Calculated properties

## α-quartz SiO2 (space group P3221), N on O's site, charge +1, spin 1, about C1 symmetry, nucleus: O with 2 Si at 1.58 to 1.64 Å, 2.69 Å from the atom with the most spin
DD-PBE0 on HSE06 geometries results
remark: HSE06, which gave the structure, may spread the hole too far
¹⁷O Fermi contact term: -0.94 MHz
anisotropic ¹⁷O hyperfine coupling constant b (A∥ = a + 2b): -2.04 MHz
¹⁷O C_Q: -5.46 MHz
Voronoi atomic spin population ρ: 0.021 electrons

## m-HfO2, Co in an interstitial position (Co_{i}), charge +3, spin 1, about Ci symmetry, nucleus: O with 1 Co at 1.84 Å and 3 Hf at 2.19 to 2.28 Å, 1.84 Å from the atom with the most spin, mean of 2 alike
r2SCAN on HSE06 geometries results
remark: in a test radical the isotropic part was over 25% off the all-electron value
¹⁷O Fermi contact term: -2.84 MHz
anisotropic ¹⁷O hyperfine coupling constant b (A∥ = a + 2b): -3.23 MHz

## alpha-Al2O3, substitutional F impurity at the O site (F_{O}), charge 0, spin 1/2, about C2 symmetry, nucleus: O with 4 Al at 1.82 to 2.03 Å, 1.99 Å from the atom with the most spin, mean of 2 alike
DD-PBE0 on HSE06 geometries results
remark: this charge is never the stable one
¹⁷O Fermi contact term: -157 MHz
anisotropic ¹⁷O hyperfine coupling constant b (A∥ = a + 2b): -10.3 MHz
¹⁷O C_Q: 2.09 MHz
Voronoi atomic spin population ρ: 0.091 electrons